Simulation summary

With PBEsol on HSE06 geometries, we obtain for Sr on Hf's site next to interstitial Cu in monoclinic HfO2 in P21/c (charge 0, spin 1/2, about C1 symmetry, nucleus: O with 1 Cu at 1.92 Å and 3 Hf at 2.13 to 2.20 Å, 1.92 Å from the atom with the most spin) an a_iso(¹⁷O) of -28.2 MHz, a ¹⁷O dipolar hyperfine coupling T (A∥ = a_iso + 2T) of -19.3 MHz, a ¹⁷O CQ of -3.49 MHz and a site spin magnetisation (Voronoi-cell integration) of 0.115 electrons.
Calculations on Mn at the Zr position in monoclinic ZrO₂ (charge +1, spin 2, about C1 symmetry, nucleus: O with 1 Mn at 1.83 Å and 2 Zr at 2.13 to 2.20 Å, 1.83 Å from the atom with the most spin) with PBEsol on HSE06 geometries yield an a_iso(¹⁷O) of -2.07 MHz, a ¹⁷O dipolar hyperfine coupling T (A∥ = a_iso + 2T) of -6.27 MHz, a ¹⁷O CQ of -2.87 MHz and a site spin magnetisation (Voronoi-cell integration) of 0.194 electrons.
With hybrid DFT (HSE06), we obtain for Mg on Al's site next to interstitial H in theta-Al2O3 in C2/m (charge -1, spin 1/2, on the Al site with 6 O at a mean 1.93 Å, about C1 symmetry, nucleus: O with 3 Al at 1.79 to 1.95 Å and 1 Mg at 2.07 Å, 2.3 Å from the atom with the most spin) (remark: this charge is never the stable one) an a_iso(¹⁷O) of -30.4 MHz, a ¹⁷O dipolar hyperfine coupling T (A∥ = a_iso + 2T) of -5.50 MHz, a ¹⁷O CQ of 2.37 MHz, an electric field gradient asymmetry parameter of 0.34, a site spin magnetisation (Voronoi-cell integration) of 0.032 electrons and an atomic s spin population ρs (PAW sphere) of 0.004 electrons.
Calculations on a pair made of Be at the Ga position and Li at the Ga position in monoclinic Ga₂O₃ (charge -2, spin 1/2, on the Ga site with 4 O at a mean 1.84 Å and the Ga site with 6 O at a mean 2.00 Å, about C1 symmetry, nucleus: O with 1 Be at 1.66 Å and 2 Ga at 1.93 Å, 2.6 Å from the atom with the most spin) with r²SCAN on HSE06 geometries (remark: in a test radical the isotropic part was over 25% off the all-electron value) yield an a_iso(¹⁷O) of -8.22 MHz and a ¹⁷O dipolar hyperfine coupling T (A∥ = a_iso + 2T) of -9.96 MHz.
With hybrid DFT (HSE06), we obtain for a pair made of N at the O position and N at the O position in hexagonal La₂O₃ (charge +3, spin 1/2, on the O site with 4 La at a mean 2.39 Å and the O site with 4 La at a mean 2.39 Å, about Ci symmetry, nucleus: O with 4 La at 2.37 to 2.45 Å, 2.86 Å from the atom with the most spin, mean of 2 alike) an a_iso(¹⁷O) of -3.01 MHz, a ¹⁷O dipolar hyperfine coupling T (A∥ = a_iso + 2T) of -1.83 MHz, a ¹⁷O CQ of -0.52 MHz, an electric field gradient asymmetry parameter of 0.68, a site spin magnetisation (Voronoi-cell integration) of 0.012 electrons and a local p-channel spin population (PAW-sphere projection) of 0.008 electrons.
With r²SCAN on HSE06 geometries, we obtain for a pair made of Sn at the Si position and Cu at an interstitial site in alpha-quartz SiO₂ in P3₂21, no. 154 (charge 0, spin 1/2, about C1 symmetry, nucleus: O with 1 Si at 1.61 Å, 1 Cu at 1.97 Å and 1 Sn at 2.10 Å, 2.1 Å from the atom with the most spin) (remark: this charge is never the stable one; in a test radical the isotropic part was over 25% off the all-electron value) an a_iso(¹⁷O) of -17.1 MHz and a ¹⁷O dipolar hyperfine coupling T (A∥ = a_iso + 2T) of -1.79 MHz.
With PBEsol on HSE06 geometries, we obtain for a pair made of N at the O position and H at an interstitial site in cubic Y₂O₃ in Ia-3, no. 206 (charge +1, spin 1/2, about C1 symmetry, nucleus: O with 4 Y at 2.30 to 2.34 Å, 2.72 Å from the atom with the most spin) (remark: this charge is never the stable one) an a_iso(¹⁷O) of -13.8 MHz, a ¹⁷O dipolar hyperfine coupling T (A∥ = a_iso + 2T) of -24.2 MHz, a ¹⁷O CQ of -2.63 MHz and a site spin magnetisation (Voronoi-cell integration) of 0.160 electrons.
With PBEsol on HSE06 geometries, we obtain for a pair made of Al at the Hf position and La at the Zr position in ordered Hf₀.₅Zr₀.₅O₂ in Pc, no. 7 (polar orthorhombic phase, Hf and Zr in alternate (001) planes, charge -1, spin 1/2, about C1 symmetry, nucleus: O with 2 Zr at 2.05 to 2.16 Å and 1 Hf at 2.12 Å, 4.57 Å from the atom with the most spin) (remark: this charge is never the stable one) an a_iso(¹⁷O) of -1.49 MHz, a ¹⁷O dipolar hyperfine coupling T (A∥ = a_iso + 2T) of -3.96 MHz, a ¹⁷O CQ of 1.32 MHz and a site spin magnetisation (Voronoi-cell integration) of 0.024 electrons.
With DD-PBE0 on HSE06 geometries, we obtain for a pair made of Al at the Ge position and Si at the Ge position in alpha-quartz GeO₂ (charge +1, spin 1, about C1 symmetry, nucleus: O with 1 Al at 1.68 Å and 1 Ge at 1.73 Å, 2.95 Å from the atom with the most spin) an a_iso(¹⁷O) of -6.20 MHz, a ¹⁷O dipolar hyperfine coupling T (A∥ = a_iso + 2T) of -3.96 MHz, a ¹⁷O CQ of -5.52 MHz and a site spin magnetisation (Voronoi-cell integration) of 0.067 electrons.
With DD-PBE0 on HSE06 geometries, we obtain for Rh on Ti's site in rutile TiO2 in P42/mnm (charge +2, spin 3/2, about C2 symmetry, nucleus: O with 1 Rh at 1.82 Å and 2 Ti at 2.19 to 2.20 Å, 1.82 Å from the atom with the most spin, mean of 2 alike) (remark: the ground state is unsure) an a_iso(¹⁷O) of -10.1 MHz, a ¹⁷O dipolar hyperfine coupling T (A∥ = a_iso + 2T) of -17.4 MHz, a ¹⁷O CQ of 2.59 MHz and a site spin magnetisation (Voronoi-cell integration) of 0.562 electrons.
With r²SCAN on HSE06 geometries, we obtain for a pair made of antisite Si on the Hf sublattice and the O vacancy in hafnon (HfSiO₄) (charge -1, spin 1/2, about C1 symmetry, nucleus: O with 1 Si at 1.61 Å and 1 Hf at 2.16 Å, 2.38 Å from the atom with the most spin) (remark: in a test radical the isotropic part was over 25% off the all-electron value) an a_iso(¹⁷O) of -95.9 MHz and a ¹⁷O dipolar hyperfine coupling T (A∥ = a_iso + 2T) of -8.25 MHz.
Calculations on Zn on In's site next to interstitial F in bixbyite In2O3 in Ia-3 (charge -1, spin 1/2, on the In site with 6 O at a mean 2.18 Å, about C1 symmetry, nucleus: O with 3 In at 2.11 to 2.17 Å and 1 Zn at 2.28 Å, 2.63 Å from the atom with the most spin) with hybrid DFT (HSE06) yield an a_iso(¹⁷O) of -18.9 MHz, a ¹⁷O dipolar hyperfine coupling T (A∥ = a_iso + 2T) of -12.5 MHz, a site spin magnetisation (Voronoi-cell integration) of 0.070 electrons, an atomic s spin population ρs (PAW sphere) of 0.003 electrons and a local p-channel spin population (PAW-sphere projection) of 0.064 electrons.
Calculations on Pb at the Zn position in wurtzite ZnO (charge +1, spin 1/2, about C3v symmetry, nucleus: O with 3 Zn at 2.00 to 2.01 Å and 1 Pb at 2.19 Å, 2.19 Å from the atom with the most spin, mean of 4 alike) with r²SCAN on HSE06 geometries (remark: in a test radical the isotropic part was over 25% off the all-electron value) yield an a_iso(¹⁷O) of -80.6 MHz and a ¹⁷O dipolar hyperfine coupling T (A∥ = a_iso + 2T) of -25.5 MHz.
With hybrid DFT (HSE06), we obtain for O on N's site next to Zr on Al's site in wurtzite AlN in P63mc (charge -1, spin 1/2, about Cs symmetry, nucleus: O with 3 Al at 1.78 to 1.96 Å and 1 Zr at 2.11 Å, part of the defect, 2.11 Å from the atom with the most spin) an a_iso(¹⁷O) of 5.86 MHz, a ¹⁷O dipolar hyperfine coupling T (A∥ = a_iso + 2T) of -1.67 MHz, a site spin magnetisation (Voronoi-cell integration) of 0.009 electrons, an atomic s spin population ρs (PAW sphere) of -0.001 electrons and a local p-channel spin population (PAW-sphere projection) of -0.001 electrons.